Calculated properties

[DSH] Co4P4SeS3 [R3], -1.2% biaxial strain in the (10-10) plane: theoretical band gap E_g = 2.13 eV